Computed values

SnSSe (P3m1), +2.4% uniaxial strain along [1-100], other dimensions held by PET-MAD-S 1.6+D3(BJ) (machine-learned potential) -> energy relative to the unstrained cell 5.067 meV/atom, uniaxial stress, positive in tension 2.647 GPa
In$_4$S$_3$Te$_3$ (C2/m) by DFT-LDA (remark: doubtful: it includes the strain energy of another functional's geometry) -> formation energy -0.5 eV/atom
paraelectric LiTaO$_3$ by GGA-PBEsol -> lattice constant a 5.190 Å, lattice constant c 13.67 Å, density 7.368 g/cm³, mean distance to the nearest neighbour 1.974 Å [measured: a = 5.22, c = 13.763 Å (trigonal); LiTaO3 (R3c): density 7450 kg/m³ (single crystal, trigonal 3m)]
SnZrWS$_6$ (P3m1) by PET-OMat-S (machine-learned potential) (remark: doubtful: it includes the strain energy of another functional's geometry) -> formation energy -0.7 eV/atom